{"formula": "rutile SnO2", "sg": "P42/mnm", "case": "In on Sn's site next to interstitial H, charge +1, spin 1/2, about C1 symmetry", "xc": "DD-PBE0 on HSE06 geometries", "combined contribution of all hydrogen atoms to the net spin magnetisation [electrons]": 0.00, "combined contribution of all indium atoms to the net spin magnetisation [electrons]": 0.00, "combined contribution of all oxygen atoms to the net spin magnetisation [electrons]": 1.02, "combined contribution of all tin atoms to the net spin magnetisation [electrons]": -0.01}